Formula & Symmetry & System & Method & V(host + one Na atom) − V(host) [Å3] & Na-induced change in net cell magnetic moment (one atom added) [μ_B] \\
\hline
Ba2Ru7O18 (barium ruthenium oxide) & No. 2 & point defect Na_i & DFT (r2SCAN) & 13.4 & 0.32 \\
RuSi2 (ruthenium silicide) & No. 64 & point defect Na_i & DFT (r2SCAN) & 17.1 & 0.00 \\
Ge3Si13 & No. 1 & point defect Na_i & DFT (r2SCAN) & 12.3 & 0.00 \\
YTa3N6 (yttrium tantalum nitride) & No. 11 & point defect Na_i & DFT (r2SCAN) & 22.8 & 0.00 \\